Calculated properties

Q: What does PBEsol give for hexagonal Ga5N4Ti8 [#187]?
A: The ΔEf is -1.25 eV/atom.

Task: estimate the HSE06, as a correction to r2SCAN+rVV10 result for the (10-14) surface plane of rhombohedral N2ScY [#166].
Answer: ionization energy (HSE06) 3.80 eV and hybrid-functional (HSE06) electron affinity at the most stable facet 2.86 eV